When a neutral Ag-on-Mg antisite (site 2 of 2) in Mg2Ag3In3 (P-6m2) (24-atom cell, from the pure elements) is calculated with MACE-MPA-0 (machine-learned potential), the formation energy is 0.4 eV.
When orthorhombic Bi2 Cl2 S1 Se1 (Pmc2$_1$) is calculated with PW91, the harmonic mean of the directional hole effective masses is 0.843 m₀.
We ran PBE+D3(BJ) on a free-standing 2D crystal of rhombohedral Bi1 Sb1 Se1 Te2 (R3m) (1 layer) (remark: doubtful: differences from other cells or methods may come from unequal k-meshes, smearings or other settings) and found that its m$_e$* is 0.10 m₀.
When monoclinic Cl2 Li5 P1 (P2/m) is calculated with DFT-HSE06, the calculated width of the largest electronic gap close to E$_F$ is 2.471 eV and the calculated E$_{LUMO}$ − E$_{HOMO}$ is 2.471 eV.
We ran PBE0@PBE on aluminum nitride (AlN) and found that its calculated minimum direct band gap is 6.181 eV. Experimentally, it has a band gap of 6.02 eV (wurtzite, 298 K).
When Y2GaSn2As (Amm2) is calculated with DFT-PBEsol, the DOS near E$_F$ (about ±0.2 eV) is 0.421 states/eV per atom.
We ran PET-OMAD-S (machine-learned potential) on the (11$\bar{2}$0) facet of Nb$_2$AlC MAX phase (6.2 Å film) and found that its surface energy per unit area is 2.6 J/m².
When a neutral La vacancy in LaPdGa6 (P4/mmm) (32-atom cell) is calculated with DFT-PBE, the average outward relaxation of the first-neighbor shell around the defect is -0.031 Å and the maximum change in position of a host atom is 0.093 Å.
We ran SevenNet-0 (machine-learned potential) on a neutral interstitial N atom in orthorhombic B1 C5 Li1 (Amm2) (28-atom cell, from the pure elements) and found that its formation energy is 1.7 eV.
We ran PBE+D3(BJ) on Al2InP2As (Cm) (remark: doubtful: it includes the strain energy of another functional's geometry) and found that its mixing enthalpy with respect to Cm In$_3$P$_2$As and Cm Al$_3$P$_2$As is 13.76 meV/atom.
We ran DFT-PBEsol on the (0001) facet of α-gallium(III) oxide (R$\bar{3}$c) (6.7 Å film) and found that its ionization potential (IP) is 7.2 eV.
We ran SevenNet-0 (machine-learned potential) on the (001) facet of B1 lithium hydride (22.1 Å film) and found that its surface energy per unit area is 0.1 J/m².
When orthorhombic Cd2 S1 Te2 Zn1 (Imm2) is calculated with DFT (LDA), the average volume per atom is 28 Å³ per atom.
We ran PET-OMat-S (machine-learned potential) on the (10$\bar{1}$0) facet of hexagonal ruthenium nickel silicide RuNiSi (P$\bar{6}$2m) (5.8 Å film) and found that its surface energy per unit area is 2.1 J/m².
We ran DFT-PBEsol on a neutral As vacancy in InGaPAs (I212121) (32-atom cell) and found that its average outward relaxation of the first-neighbor shell around the defect is -0.226 Å and its maximum change in position of a host atom is 0.453 Å.
When Ti4MoWNi2Si8 (Cm) is calculated with DFT-PBEsol, the average volume per atom is 14 Å³ per atom.
When the (010) facet of orthorhombic Ca-Ga-Sn compound Ca$_2$GaSn (Amm2) (6.8 Å film) is calculated with DFT-PBE, the DOS near E$_F$ (about ±0.2 eV) is 0.716 states/eV per atom.
We ran DFT (LDA) on PtSSe (P21/m) (remark: doubtful: it includes the strain energy of another functional's geometry) and found that its ΔH$_f$ is -0.5 eV per atom.
When trigonal sodium titanium tungsten oxide NaTiWO$_4$ (P3m1) is calculated with PBE+D3(BJ), the calculated band gap E$_g$ is 0.0 eV.
We ran DFT-PBEsol on trigonal Co-Ru-Al compound CoRu$_2$Al$_3$ (P$\bar{3}$m1) and found that its mixing enthalpy with respect to Pm$\bar{3}$m RuAl and Pm$\bar{3}$m CoAl is 0.133 meV/atom.
We ran DFT-PBEsol on a Ni-for-Si substitution in cubic strontium disilicide (SrSi$_2$) (P4$_1$32) (1 in 16) and found that its calculated E$_{LUMO}$ − E$_{HOMO}$ is 0.000 eV.
When the (11$\bar{2}$0) facet of rhombohedral Cl1 Sb1 Sn2 (R$\bar{3}$m) (4.5 Å film) is calculated with DFT-HSE06, the ionization potential (IP) is 4.7 eV.
When B substituting for Al (next to 5 Al and 7 Cu) in Cu3Al4 (C2/m) (1 in 20) is calculated with PET-OMat-S (machine-learned potential), the energy of substitution is 1.8 eV.
When the (111) facet of elemental silver (Ag) (4.8 Å film) is calculated with PBE+D3(BJ) (remark: doubtful), the DOS near E$_F$ (about ±0.2 eV) is 0.300 states/eV per atom.
When the (100) facet of tetragonal gallium aluminum arsenide GaAl$_2$As$_3$ (I$\bar{4}$m2) (4.0 Å film) is calculated with PBE+D3(BJ), the conduction band minimum below the vacuum level is 3.5 eV.
When the (100) surface of Mg5Se2Te3 (C2/m) (13.7 Å film) is calculated with DFT-PBEsol, the calculated minimum direct band gap is 1.176 eV.
When the (100) facet of BCT-zinc(II) oxide (11.0 Å film) is calculated with HSE06@PBE, the calculated minimum direct band gap is 2.765 eV. When bulk ZnO (wurtzite, P63mc) is measured, the band gap is 3.4 eV (300 K).
We ran DFT-PBEsol on orthorhombic cesium potassium silver oxide Cs$_3$KAg$_4$O$_4$ (Imm2) (remark: doubtful) and found that its harmonic mean of the directional hole effective masses is 2.665 m₀.
When a Bi-for-Mn substitution (site 3 of 3) in monoclinic cadmium manganese telluride Cd$_2$Mn$_3$Te$_5$ (Cm) (1 in 9) is calculated with DFT-PBE (remark: not the ground state), the cell spin magnetic moment is 38.99 Bohr magnetons and the highest spin magnetic moment among all atomic sites is 4.286 Bohr magnetons.
We ran DFT-PBEsol on a sheet of AlIn7Ga4Te2Se10 and found that its mean nearest-neighbor separation is 2.548 Å, its thickness between the outermost atoms is 5.404 Å, its a-axis length is 7.875 Å, its cell length b is 10.40 Å, its mean In–neighbor distance (4 nearest neighbors) is 2.668 Å and its mean Al–neighbor distance (4 nearest neighbors) is 2.548 Å.
When NbW2O8 (Amm2) is calculated with DFT-PBEsol (remark: doubtful: it includes the strain energy of another functional's geometry), the ΔH$_f$ is -2.3 eV per atom.
When a neutral vacancy on the Si sublattice (next to 2 Mo, 5 Si and 3 W) in monoclinic tungsten molybdenum silicide W$_2$MoSi$_6$ (C2/m) (27-atom cell, from the pure elements) is calculated with PET-OMat-S (machine-learned potential), the formation energy is 2.2 eV.